DFT results

CaBi2Te4 (R-3m)
functional: r²SCAN+rVV10
square root of the c-axis mean-square displacement (MSD) of Ca at 298 K: 0.116 Å
u_rms of Ca perpendicular to c at 298 K: 0.107 Å
square root of the c-axis mean-square displacement (MSD) of Bi at 298 K: 0.130 Å
u_rms of Bi perpendicular to c at 298 K: 0.111 Å
square root of the c-axis mean-square displacement (MSD) of Te at 298 K: 0.114 Å
u_rms of Te perpendicular to c at 298 K: 0.104 Å

orthorhombic BaSiN2 (Cmce, No. 64)
functional: r2SCAN meta-GGA
u_rms(Ba) along a at 298 K: 0.083 Å
rms displacement of Ba along the b axis at 298 K: 0.089 Å
square root of the c-axis mean-square displacement (MSD) of Ba at 298 K: 0.083 Å
u_rms(Si) along a at 298 K: 0.062 Å
rms displacement of Si along the b axis at 298 K: 0.072 Å
square root of the c-axis mean-square displacement (MSD) of Si at 298 K: 0.065 Å

MgSb2O4 (P42/mbc)
functional: r2SCAN meta-GGA
square root of the c-axis mean-square displacement (MSD) of Mg at 298 K: 0.075 Å
u_rms of Mg perpendicular to c at 298 K: 0.097 Å
square root of the c-axis mean-square displacement (MSD) of Sb at 298 K: 0.091 Å
u_rms of Sb perpendicular to c at 298 K: 0.096 Å
square root of the c-axis mean-square displacement (MSD) of O at 298 K: 0.086 Å
u_rms of O perpendicular to c at 298 K: 0.118 Å

orthorhombic Rh2Sn (Pnma, No. 62)
functional: r2SCAN meta-GGA
u_rms(Rh) along a at 298 K: 0.079 Å
rms displacement of Rh along the b axis at 298 K: 0.075 Å
square root of the c-axis mean-square displacement (MSD) of Rh at 298 K: 0.073 Å
u_rms(Sn) along a at 298 K: 0.078 Å
rms displacement of Sn along the b axis at 298 K: 0.069 Å
square root of the c-axis mean-square displacement (MSD) of Sn at 298 K: 0.071 Å

monoclinic Mg(HSeO3)2 (P21/c, No. 14)
functional: r2SCAN meta-GGA
u_rms(Mg) along a at 298 K: 0.088 Å
rms displacement of Mg along the b axis at 298 K: 0.109 Å
square root of the c-axis mean-square displacement (MSD) of Mg at 298 K: 0.098 Å
u_rms(H) along a at 298 K: 0.147 Å
rms displacement of H along the b axis at 298 K: 0.146 Å
square root of the c-axis mean-square displacement (MSD) of H at 298 K: 0.169 Å

monoclinic Na2BeGeO4 (P21/c, No. 14)
functional: r2SCAN meta-GGA
u_rms(Ge) along a at 298 K: 0.063 Å
rms displacement of Ge along the b axis at 298 K: 0.068 Å
square root of the c-axis mean-square displacement (MSD) of Ge at 298 K: 0.069 Å
u_rms(O) along a at 298 K: 0.079 Å
rms displacement of O along the b axis at 298 K: 0.091 Å
square root of the c-axis mean-square displacement (MSD) of O at 298 K: 0.094 Å

monoclinic Gd3Y13O24 (C2, No. 5)
functional: r2SCAN meta-GGA
u_rms(Gd) along a at 298 K: 0.063 Å
rms displacement of Gd along the b axis at 298 K: 0.062 Å
square root of the c-axis mean-square displacement (MSD) of Gd at 298 K: 0.062 Å
u_rms(Y) along a at 298 K: 0.063 Å
rms displacement of Y along the b axis at 298 K: 0.063 Å
square root of the c-axis mean-square displacement (MSD) of Y at 298 K: 0.063 Å

collinsite (Ca2Mg(PO4)2·2H2O)
functional: r2SCAN meta-GGA
u_rms(O) along a at 298 K: 0.089 Å
rms displacement of O along the b axis at 298 K: 0.089 Å
square root of the c-axis mean-square displacement (MSD) of O at 298 K: 0.089 Å

βII-Li2MnSiO4
functional: r²SCAN+U
u_rms(Li) along a at 298 K: 0.102 Å
rms displacement of Li along the b axis at 298 K: 0.099 Å
square root of the c-axis mean-square displacement (MSD) of Li at 298 K: 0.105 Å
u_rms(Mn) along a at 298 K: 0.077 Å
rms displacement of Mn along the b axis at 298 K: 0.094 Å
square root of the c-axis mean-square displacement (MSD) of Mn at 298 K: 0.092 Å

rhombohedral K2Zr(BO3)2 (R-3m, No. 166)
functional: r2SCAN meta-GGA
square root of the c-axis mean-square displacement (MSD) of K at 298 K: 0.129 Å
u_rms of K perpendicular to c at 298 K: 0.102 Å
square root of the c-axis mean-square displacement (MSD) of Zr at 298 K: 0.095 Å
u_rms of Zr perpendicular to c at 298 K: 0.060 Å
square root of the c-axis mean-square displacement (MSD) of B at 298 K: 0.092 Å
u_rms of B perpendicular to c at 298 K: 0.075 Å

orthorhombic BaCr2O4 (Pmmn, No. 59)
functional: r²SCAN+U
u_rms(Ba) along a at 298 K: 0.099 Å
rms displacement of Ba along the b axis at 298 K: 0.070 Å
square root of the c-axis mean-square displacement (MSD) of Ba at 298 K: 0.091 Å
u_rms(Cr) along a at 298 K: 0.060 Å
rms displacement of Cr along the b axis at 298 K: 0.066 Å
square root of the c-axis mean-square displacement (MSD) of Cr at 298 K: 0.056 Å

pure-silica chabazite (SiO2) (R-3m)
functional: r2SCAN meta-GGA
square root of the c-axis mean-square displacement (MSD) of Si at 298 K: 0.097 Å
u_rms of Si perpendicular to c at 298 K: 0.086 Å
square root of the c-axis mean-square displacement (MSD) of O at 298 K: 0.150 Å
u_rms of O perpendicular to c at 298 K: 0.137 Å

orthorhombic LaTa3O9 (Pnma, No. 62)
functional: r2SCAN meta-GGA
u_rms(O) along a at 298 K: 0.079 Å
rms displacement of O along the b axis at 298 K: 0.086 Å
square root of the c-axis mean-square displacement (MSD) of O at 298 K: 0.077 Å

Fe3Al2B2 (Cmmm)
functional: r2SCAN meta-GGA
u_rms(B) along a at 298 K: 0.057 Å
rms displacement of B along the b axis at 298 K: 0.069 Å
square root of the c-axis mean-square displacement (MSD) of B at 298 K: 0.065 Å

orthorhombic AgSe3I (Pmna, No. 53)
functional: r²SCAN+rVV10
u_rms(I) along a at 298 K: 0.174 Å
rms displacement of I along the b axis at 298 K: 0.173 Å
square root of the c-axis mean-square displacement (MSD) of I at 298 K: 0.150 Å

monoclinic Na5ReO6 (C2/m, No. 12)
functional: r2SCAN meta-GGA
u_rms(O) along a at 298 K: 0.084 Å
rms displacement of O along the b axis at 298 K: 0.083 Å
square root of the c-axis mean-square displacement (MSD) of O at 298 K: 0.087 Å

trigonal ordered Sc4.5Al1.5N (P-3m1, No. 164)
functional: r2SCAN meta-GGA
square root of the c-axis mean-square displacement (MSD) of Sc at 298 K: 0.080 Å
u_rms of Sc perpendicular to c at 298 K: 0.081 Å
square root of the c-axis mean-square displacement (MSD) of Al at 298 K: 0.082 Å
u_rms of Al perpendicular to c at 298 K: 0.082 Å
square root of the c-axis mean-square displacement (MSD) of N at 298 K: 0.072 Å
u_rms of N perpendicular to c at 298 K: 0.072 Å

Cs2Mn(SO4)2·6H2O (P21/c)
functional: r²SCAN+U
u_rms(H) along a at 298 K: 0.194 Å
rms displacement of H along the b axis at 298 K: 0.200 Å
square root of the c-axis mean-square displacement (MSD) of H at 298 K: 0.191 Å
u_rms(S) along a at 298 K: 0.141 Å
rms displacement of S along the b axis at 298 K: 0.138 Å
square root of the c-axis mean-square displacement (MSD) of S at 298 K: 0.130 Å

Sr2FeCrAsO3 (P4/nmm)
functional: r2SCAN meta-GGA
square root of the c-axis mean-square displacement (MSD) of Sr at 298 K: 0.074 Å
u_rms of Sr perpendicular to c at 298 K: 0.079 Å
square root of the c-axis mean-square displacement (MSD) of Fe at 298 K: 0.086 Å
u_rms of Fe perpendicular to c at 298 K: 0.079 Å
square root of the c-axis mean-square displacement (MSD) of Cr at 298 K: 0.072 Å
u_rms of Cr perpendicular to c at 298 K: 0.057 Å

Rb2NaCoF6 (Immm)
functional: r²SCAN+U
u_rms(Co) along a at 298 K: 0.088 Å
rms displacement of Co along the b axis at 298 K: 0.085 Å
square root of the c-axis mean-square displacement (MSD) of Co at 298 K: 0.084 Å
u_rms(F) along a at 298 K: 0.129 Å
rms displacement of F along the b axis at 298 K: 0.128 Å
square root of the c-axis mean-square displacement (MSD) of F at 298 K: 0.122 Å

Hf(SO4)2 (Pnma)
functional: r2SCAN meta-GGA
u_rms(Hf) along a at 298 K: 0.065 Å
rms displacement of Hf along the b axis at 298 K: 0.066 Å
square root of the c-axis mean-square displacement (MSD) of Hf at 298 K: 0.068 Å
u_rms(S) along a at 298 K: 0.066 Å
rms displacement of S along the b axis at 298 K: 0.070 Å
square root of the c-axis mean-square displacement (MSD) of S at 298 K: 0.075 Å

orthorhombic La2HfO5 (Pnma, No. 62)
functional: r2SCAN meta-GGA
u_rms(La) along a at 298 K: 0.111 Å
rms displacement of La along the b axis at 298 K: 0.071 Å
square root of the c-axis mean-square displacement (MSD) of La at 298 K: 0.090 Å
u_rms(Hf) along a at 298 K: 0.070 Å
rms displacement of Hf along the b axis at 298 K: 0.053 Å
square root of the c-axis mean-square displacement (MSD) of Hf at 298 K: 0.066 Å

rhombohedral SrAl2As2 (R-3m, No. 166)
functional: r²SCAN+rVV10
square root of the c-axis mean-square displacement (MSD) of Sr at 298 K: 0.101 Å
u_rms of Sr perpendicular to c at 298 K: 0.089 Å
square root of the c-axis mean-square displacement (MSD) of Al at 298 K: 0.087 Å
u_rms of Al perpendicular to c at 298 K: 0.095 Å
square root of the c-axis mean-square displacement (MSD) of As at 298 K: 0.093 Å
u_rms of As perpendicular to c at 298 K: 0.081 Å

monoclinic C10H8CdN2O2S2 (P21/c, No. 14)
functional: r²SCAN+rVV10
u_rms(Cd) along a at 298 K: 0.133 Å
rms displacement of Cd along the b axis at 298 K: 0.135 Å
square root of the c-axis mean-square displacement (MSD) of Cd at 298 K: 0.153 Å
u_rms(C) along a at 298 K: 0.143 Å
rms displacement of C along the b axis at 298 K: 0.152 Å
square root of the c-axis mean-square displacement (MSD) of C at 298 K: 0.139 Å

orthorhombic TlFeBr3 (Pnma, No. 62)
functional: r²SCAN+U+rVV10
u_rms(Tl) along a at 298 K: 0.183 Å
rms displacement of Tl along the b axis at 298 K: 0.156 Å
square root of the c-axis mean-square displacement (MSD) of Tl at 298 K: 0.162 Å
u_rms(Fe) along a at 298 K: 0.132 Å
rms displacement of Fe along the b axis at 298 K: 0.116 Å
square root of the c-axis mean-square displacement (MSD) of Fe at 298 K: 0.129 Å

orthorhombic ordered HfSe1.5S0.5 (Pmn21, No. 31)
functional: r²SCAN+rVV10
u_rms(S) along a at 298 K: 0.083 Å
rms displacement of S along the b axis at 298 K: 0.089 Å
square root of the c-axis mean-square displacement (MSD) of S at 298 K: 0.096 Å

monoclinic KLiTmF5 (P21/c, No. 14)
functional: r2SCAN meta-GGA
u_rms(K) along a at 298 K: 0.112 Å
rms displacement of K along the b axis at 298 K: 0.112 Å
square root of the c-axis mean-square displacement (MSD) of K at 298 K: 0.114 Å
u_rms(Li) along a at 298 K: 0.122 Å
rms displacement of Li along the b axis at 298 K: 0.119 Å
square root of the c-axis mean-square displacement (MSD) of Li at 298 K: 0.124 Å

monoclinic InCl3 (C2/m, No. 12)
functional: r²SCAN+rVV10
u_rms(In) along a at 298 K: 0.126 Å
rms displacement of In along the b axis at 298 K: 0.128 Å
square root of the c-axis mean-square displacement (MSD) of In at 298 K: 0.157 Å
u_rms(Cl) along a at 298 K: 0.150 Å
rms displacement of Cl along the b axis at 298 K: 0.151 Å
square root of the c-axis mean-square displacement (MSD) of Cl at 298 K: 0.159 Å

monoclinic C7H7NO6Zn (C2/c, No. 15)
functional: r²SCAN+rVV10
u_rms(O) along a at 298 K: 0.128 Å
rms displacement of O along the b axis at 298 K: 0.120 Å
square root of the c-axis mean-square displacement (MSD) of O at 298 K: 0.174 Å

monoclinic Ca2PtRhO6 (C2/m, No. 12)
functional: r2SCAN meta-GGA
u_rms(Rh) along a at 298 K: 0.054 Å
rms displacement of Rh along the b axis at 298 K: 0.050 Å
square root of the c-axis mean-square displacement (MSD) of Rh at 298 K: 0.052 Å
u_rms(O) along a at 298 K: 0.070 Å
rms displacement of O along the b axis at 298 K: 0.072 Å
square root of the c-axis mean-square displacement (MSD) of O at 298 K: 0.071 Å

tetragonal YBi2O4I (P4/mmm, No. 123)
functional: r2SCAN meta-GGA
square root of the c-axis mean-square displacement (MSD) of I at 298 K: 0.131 Å
u_rms of I perpendicular to c at 298 K: 0.107 Å

MnCN2 (R-3m)
functional: r2SCAN meta-GGA
square root of the c-axis mean-square displacement (MSD) of Mn at 298 K: 0.082 Å
u_rms of Mn perpendicular to c at 298 K: 0.090 Å
square root of the c-axis mean-square displacement (MSD) of C at 298 K: 0.069 Å
u_rms of C perpendicular to c at 298 K: 0.090 Å
square root of the c-axis mean-square displacement (MSD) of N at 298 K: 0.071 Å
u_rms of N perpendicular to c at 298 K: 0.106 Å